Ge–Si bond cleavage in Ge(SiH3)(OH)F-SiH3 (a cluster model of SiGe) by HF in aqueous solution, associative attack at 1 molar etchant, with 3 more water molecules included explicitly / ωB97M-V/C-PCM//B3LYP-D4 (remark: this method missed its lab check) / reactant-complex free energy at 25 °C, referenced to the free reactants: 22.4 kJ mol⁻¹ / ΔG of the first intermediate (adduct) vs. separated reactants at 25 °C: 33.5 kJ mol⁻¹ / Gibbs energy of the Ge–Si cleavage transition state (TS2) at 25 °C measured from the reactants at infinite separation: 173.9 kJ mol⁻¹ / Gibbs energy of the 2nd intermediate with respect to the infinitely separated reactants at 25 °C (bond ruptured, new group attached to the centre): 157.8 kJ mol⁻¹ / Gibbs free energy change at 25 °C from the separated reactants to the third transition state (2 H transfers): 165.6 kJ mol⁻¹ / ΔG of the product complex vs. separated reactants (25 °C): -12.2 kJ mol⁻¹
aqueous cleavage of the Si-O bond of Si(SiH3)3-OH (a cluster model of silicon) by water (helped by H3PO4), explicit solvation by 3 extra waters, 1 molar etchant, direct channel, not via an adduct / r2SCAN-D4/SMD//B3LYP-D4 (remark: this method missed its lab check) / reactant-complex free energy at 25 °C, referenced to the free reactants: 11.2 kJ mol⁻¹ / Gibbs energy of activation Δ‡G at 25 °C referenced to the separated reactants (Si–O bond making and breaking, 2 hydrogen transfers): 76.5 kJ mol⁻¹ / ΔG of the product complex vs. separated reactants (25 °C): 13.2 kJ mol⁻¹
the aqueous cleavage of the Ge-Ge bond of Ge(GeH3)(OH)F-GeH3 (a cluster model of germanium) by HF2⁻, 3 further explicit waters, etchant at 1 mol/L, associative path / LC-ωPBE-D3(BJ)/SMD//B3LYP-D4 (remark: this method missed its lab check) / reactant-complex free energy at 25 °C, referenced to the free reactants: 20.1 kJ mol⁻¹ / ΔG of the first intermediate (adduct) vs. separated reactants at 25 °C: 25.3 kJ mol⁻¹ / Gibbs energy of the 2nd intermediate with respect to the infinitely separated reactants at 25 °C (bond ruptured, new group attached to the centre): 135.7 kJ mol⁻¹ / free energy of the third activated complex (H transfer) relative to the sum of the individual reactant free energies at 25 °C: 138.2 kJ mol⁻¹ / ΔG of the product complex vs. separated reactants (25 °C): 1.2 kJ mol⁻¹
the aqueous cleavage of the Si-C bond of Si(CH3)(OH)2-CH3 (a cluster model of a low-k organosilicate) by F⁻, 3 further explicit waters, etchant at 1 mol/L, associative path / ωB97M-V/C-PCM//B3LYP-D4 (remark: this method missed its lab check) / reactant-complex free energy at 25 °C, referenced to the free reactants: 16.6 kJ mol⁻¹ / first transition-state free energy referenced to the reactants at infinite separation (silicon–fluorine bond formation, 25 °C): 75.5 kJ mol⁻¹ / G(adduct intermediate) − G(separated reactants) at 25 °C: 56.2 kJ mol⁻¹ / G_rel(TS2) at 25 °C (Si–C bond rupture and H transfer, separated reactants = 0): 160.0 kJ mol⁻¹ / ΔG of the product complex vs. separated reactants (25 °C): -65.0 kJ mol⁻¹
the aqueous cleavage of the Ge-Si bond of GeH2(SiH3)-SiH3 (a cluster model of SiGe) by OH⁻, 1 further explicit water, etchant at 1 mol/L, direct path with no adduct / PBE0-D3(BJ)/SMD//B3LYP-D4 (remark: this method missed its lab check; with so few waters the separated reactants lie too high, so the etchant seems too reactive) / reactant-complex free energy at 25 °C, referenced to the free reactants: 27.3 kJ mol⁻¹ / Gibbs energy at 25 °C of transition state 1 (Ge–O formation with Ge–Si scission) with respect to the infinitely separated reactants: 82.5 kJ mol⁻¹ / Gibbs energy with respect to the infinitely separated reactants of the intermediate with the bond cleaved and a new group attached to the centre at 25 °C: 78.7 kJ mol⁻¹ / relative Gibbs energy of TS2 (hydrogen transfer, 25 °C, separated reactants as zero): 92.3 kJ mol⁻¹ / ΔG of the product complex vs. separated reactants (25 °C): 35.5 kJ mol⁻¹
breaking of the Zr-O bond by H3PO4(aq) in zirconium silicate modeled as the cluster Zr(OSiH3)2(OH)-OSiH3, with 3 extra explicit water molecules and 1 M etchant, route where the new group first attaches to the metal / PBE0-D3(BJ)/SMD//B3LYP-D4 (remark: this method missed its lab check; includes the metal's uptake of water; the metal may hold too few waters; forms with a further bridge, which can be much lower, were left out) / reactant-complex free energy at 25 °C, referenced to the free reactants: -41.4 kJ mol⁻¹ / first transition-state free energy referenced to the reactants at infinite separation (zirconium–oxygen bond formation, 25 °C): -0.4 kJ mol⁻¹ / relative Gibbs energy of intermediate 1 (bond intact, new group other than H2O on the metal center, 25 °C, separated reactants = 0): -62.7 kJ mol⁻¹ / Gibbs free energy change at 25 °C from the separated reactants to the second intermediate, with the bond intact and a new non-water ligand on the metal center: -37.5 kJ mol⁻¹ / relative Gibbs energy of TS3 (Zr-O scission, 25 °C, separated reactants = 0): -3.4 kJ mol⁻¹ / ΔG of the product complex vs. separated reactants (25 °C): -34.5 kJ mol⁻¹
Al–N bond-breaking step in the wet etching of AlN (modeled by the Al(OH)2(H2O)-NHAl(OH)2(H2O) cluster) by CH3COOH(aq), with 3 extra explicit water molecules and 1 M etchant, route where the new group first attaches to the metal / PBE0-D3(BJ)/SMD//B3LYP-D4 (remark: this method missed its lab check; includes the metal's uptake of water; the metal may hold too few waters; forms with a further bridge, which can be much lower, were left out) / reactant-complex free energy at 25 °C, referenced to the free reactants: -14.1 kJ mol⁻¹ / Gibbs free energy of the first transition state (Al-O bond formation and H transfer) relative to the separated reactants at 25 °C: -0.7 kJ mol⁻¹ / ΔG of the product complex vs. separated reactants (25 °C): -66.8 kJ mol⁻¹
the aqueous cleavage of the Ti-O bond of Ti(OH)3-OTi(OH)3 (a cluster model of TiO2) by HF, 1 further explicit water, etchant at 1 mol/L, a path on which the metal first binds the new group / ωB97M-V/SMD//B3LYP-D4 (remark: this method missed its lab check; includes the metal's uptake of water; the metal may hold too few waters; forms with a further bridge, which can be much lower, were left out) / reactant-complex free energy at 25 °C, referenced to the free reactants: 14.3 kJ mol⁻¹ / free energy at 25 °C of the intermediate with the bond unbroken and a new non-aqua ligand on the metal centre, relative to the isolated reactants: -35.4 kJ mol⁻¹ / Gibbs energy of the Ti–O cleavage transition state (TS2) at 25 °C measured from the reactants at infinite separation: 24.0 kJ mol⁻¹ / ΔG of the product complex vs. separated reactants (25 °C): 1.9 kJ mol⁻¹
Si-O bond breaking by H3PO4(aq) plus H3O⁺(aq) in SiO2 modeled as a SiF3-OSiH3 cluster, with 3 extra water molecules treated explicitly, 1 mol L⁻¹ preassembled etchant, via an associative pathway / PBE0-D3(BJ)/SMD//B3LYP-D4 (remark: this method missed its lab check) / reactant-complex free energy at 25 °C, referenced to the free reactants: 35.0 kJ mol⁻¹ / first transition-state free energy referenced to the reactants at infinite separation (silicon–oxygen bond formation, 25 °C): 45.7 kJ mol⁻¹ / ΔG of the first intermediate (adduct) vs. separated reactants at 25 °C: 26.1 kJ mol⁻¹ / relative Gibbs energy of TS2 (hydrogen transfer, 25 °C, separated reactants as zero): 42.6 kJ mol⁻¹ / ΔG(IM2) relative to isolated reactants (adduct, T = 25 °C): 41.8 kJ mol⁻¹ / ΔG of the product complex vs. separated reactants (25 °C): 37.3 kJ mol⁻¹
aqueous cleavage of the B-N bond of B(NH2)2-NHB(NH2)2 (a cluster model of boron nitride) by water, assisted by H3PO4, associative attack at 1 molar etchant, with 3 more water molecules included explicitly / ωB97M-V/C-PCM//B3LYP-D4 (remark: this method missed its lab check) / reactant-complex free energy at 25 °C, referenced to the free reactants: 23.4 kJ mol⁻¹ / Gibbs free energy of the first transition state (B-O bond formation and H transfer) relative to the separated reactants at 25 °C: 46.7 kJ mol⁻¹ / ΔG of the first intermediate (adduct) vs. separated reactants at 25 °C: 4.6 kJ mol⁻¹ / relative Gibbs energy of TS2 (hydrogen transfer, 25 °C, separated reactants as zero): 6.3 kJ mol⁻¹ / ΔG(IM2) relative to isolated reactants (adduct, T = 25 °C): -35.3 kJ mol⁻¹ / free energy of the third activated complex (H transfer) relative to the sum of the individual reactant free energies at 25 °C: -20.5 kJ mol⁻¹
F⁻-mediated scission of the Si-Si σ bond in SiH3-SiH3 in water (cluster model of silicon), associative attack at 1 molar etchant, with 6 more water molecules included explicitly / DLPNO-CCSD(T)/CBS//B3LYP-D4 plus ωB97M-V/SMD solvation (remark: this method missed its lab check) / reactant-complex free energy at 25 °C, referenced to the free reactants: 19.6 kJ mol⁻¹ / first transition-state free energy referenced to the reactants at infinite separation (silicon–fluorine bond formation, 25 °C): 66.7 kJ mol⁻¹ / ΔG of the first intermediate (adduct) vs. separated reactants at 25 °C: 58.5 kJ mol⁻¹ / Gibbs energy of the 2nd intermediate with respect to the infinitely separated reactants at 25 °C (bond ruptured, new group attached to the centre): 85.4 kJ mol⁻¹ / G_rel of intermediate 3 (bond cleaved, new substituent on the central atom, 25 °C, zero at isolated reactants): 86.5 kJ mol⁻¹ / ΔG of the product complex vs. separated reactants (25 °C): -39.7 kJ mol⁻¹
the aqueous cleavage of the Si-Si bond of Si(SiH3)F2-SiH3 (a cluster model of silicon) by two HF, 3 further explicit waters, etchant at 1 mol/L, its parts already together, associative path / DLPNO-CCSD(T)/CBS//B3LYP-D4 plus ωB97M-V/SMD solvation (remark: this method missed its lab check) / reactant-complex free energy at 25 °C, referenced to the free reactants: 32.0 kJ mol⁻¹